Compound & Space group & Theory & Result \\
\hline
CsRb3Ni2O4 & Amm2 & r²SCAN & highest zone-centre vibration of the computed cell 848.7 cm⁻¹; largest spin moment on one atom 1.317 μB; energy of mixing from Cs2NiO2 and Rb2NiO2 in the I4/mmm structure 7.932 meV/atom \\
rock-salt lead(II) sulfide & - & LDA & highest zone-centre vibration of the computed cell 238.1 cm⁻¹ \\